Calculated properties

We ran r2SCAN+rVV10 on rescaled rev-vdW-DF2 geometries on F diffusion toward the bulk at the Si-terminated Mo3Si(110) surface (F coverage 10.3 nm⁻² (7 per cell), least strongly bound atom, lowest-energy adsorption site → lowest-energy subsurface site (depth ≤ 2.15 Å), others stay on the surface) (remark: not checked against measurements; metastable, as a structure with another adatom moved lies lower; the saddle leads to a state with another adatom moved) and found that its overall electronic energy barrier (w/o ZPVE) is 5.23 eV. We ran rev-vdW-DF2 on outdiffusion of atomic fluorine at the nickel/silicon-terminated NiSi(010) surface (axes b < a < c, the most weakly bound atom of an adsorbed layer of 5.2 F atoms/nm² (3 per cell), with the others left on the surface, from its most stable site 2.15 to 4.3 Å deep to that up to 2.15 Å deep) (remark: not checked against measurements; a whole plane shifted sideways, so it may depend on the slab's size) and found that its overall electronic energy barrier (w/o ZPVE) is 0.90 eV, its ZPE(TS) − ZPE(IS) is -0.02 eV and its kinetic prefactor (300 °C) is 5.6e+12 s⁻¹. We ran r2SCAN+rVV10 on the reaction O-H* + O-Ti(OMe)3* → (O)2Ti(OMe)2* + MeOH (later ligand exchange; following O-H* + Ti(OMe)4 → O-Ti(OMe)3* + MeOH; the grafted Ti is bonded to one O and one OH of the surface) on hydroxylated anatase TiO2(001), with 4.7 terminal OH per nm² (1.28 nm² cell) (remark: this method missed its lab check on barriers; may be largely strain; other bonds change too) and found that its overall energy barrier including desorption (largest rise from any state to a later one) is 1.16 eV. We ran HSE06-D3(BJ)//r2SCAN+rVV10 on the etch step (*O)3Si(OH) + HF(g) + H2O(g) → (*O)2SiF(OH) + *OH + H2O(g) (HF breaking the Si-O back bond, with H2O as the proton's relay) on noncrystalline SiO2 with a mixed termination of Me3SiO (2.1 per nm²) and OH (2.1 per nm²) (at the silicon atom originally bound to oxygen at 1.60, 1.61, 1.62 and 1.65 Å, with the 1.61 Å bond being cleaved, 1.45 nm² slab model) (remark: r2SCAN+rVV10 missed its lab check on barriers; a better way to the gas may need less; a higher saddle may lie on the way; a lower path may exist; one patch of a glass that a learned potential made; one site of one small amorphous model) and found that its overall energy barrier (largest increase from any state to a subsequent one, including desorption) is 1.97 eV. We ran HSE06-D3(BJ)//r2SCAN+rVV10 on the reaction N-H* + Cu(hfac)2 → N-Cu(hfac)* + Hhfac (first ligand exchange) on beta-Si3N4 (0001) surface, 6.0 NH2/nm² + 6.0 NH/nm² (lateral cell area of 1.50 nm²) (remark: r2SCAN+rVV10 missed its lab check on barriers; the path ends above the lowest product, and the step's own rise may be far lower) and found that its overall energy barrier including desorption (largest rise from any state to a later one) is 1.96 eV. When the ligand transfer F* + HCl → Cl* + HF, which hands Cl to a top Al atom (originally bonded to 2 O and 2 F) on fluorinated α-Al2O3(0001) with 10.2 F/nm² (A = 1.37 nm² per surface cell) is calculated with HSE06-D3(BJ)//r2SCAN+rVV10 (remark: r2SCAN+rVV10 missed its lab check on barriers; a more strongly bound state lies off this path; no saddle was found; the starting site has a lower form), the overall barrier including desorption (largest rise from any state to a later one) is 0.47 eV. When F out-diffusion at the W(100) surface (1.2 F atoms/nm², from the lowest-energy site at a depth of 2.15–4.3 Å to the lowest-energy site within 2.15 Å below the surface) is calculated with RPBE on rescaled rev-vdW-DF2 geometries (remark: not checked against measurements), the overall electronic energy barrier (w/o ZPVE) is 0.06 eV. We ran RPBE on rescaled rev-vdW-DF2 geometries on B out-diffusion at the Si-terminated C49-TiSi2(021) surface (axes a < c < b, 1.2 B atoms/nm², from its most stable site 2.37 to 4.73 Å deep to that up to 2.37 Å deep) (remark: not checked against measurements; the real surface would probably be partly covered by its own adatoms; a host atom moved far off its site; the saddle leads to a state with a displaced host atom) and found that its overall electronic energy barrier (w/o ZPVE) is 1.16 eV. When the etch step (*Ge)(*GeH)2Ge• + ClF3(g) → (*Ge)(*GeH)2GeF + ClF2(g) (the dangling bond taking F from ClF3) on Ge(110), with one H on each top Ge atom (1.36 nm² cell) is calculated with r2SCAN+rVV10 (remark: this method missed its lab check on barriers; a structure isn't fully relaxed; no saddle was found; other bonds change too; semilocal DFT tends to lower or remove radicals' barriers), the overall energy barrier (largest increase from any state to a subsequent one, including desorption) is 2.02 eV. We ran BEEF-vdW on rescaled rev-vdW-DF2 geometries on outward diffusion of P at the Rh(100) surface (1.7 P atoms/nm², from its most stable site 2.15 to 4.3 Å deep to that on the surface) (remark: not checked against measurements; a host atom moved far off its site; the saddle leads to a state with a displaced host atom) and found that its overall electronic energy barrier (w/o ZPVE) is 0.44 eV. We ran RPBE on rescaled rev-vdW-DF2 geometries on outward B diffusion at ScSi(010) (Sc-terminated) (axes c < a < b, 1.7 B atoms/nm², from the most stable site within 2.15 Å below the surface to the most stable surface site) (remark: not checked against measurements; run without spin, though it may be magnetic; metastable, as a structure with a displaced host atom lies over 1 eV lower) and found that its overall electronic energy barrier (w/o ZPVE) is 0.37 eV. When the ligand transfer F* + TiCl4 → Cl* + TiFCl3, which hands Cl to a top Hf atom (originally bonded to 6 F; already with 1 Cl in place of as many F) on (100)-oriented HfF4 surface (A = 1.52 nm² per surface cell) is calculated with r2SCAN+rVV10 (remark: this method missed its lab check on barriers; a lower path may exist; a more strongly bound state lies off this path; the barrier may be largely the molecule's release from another site), the overall barrier including desorption (largest rise from any state to a later one) is 1.21 eV.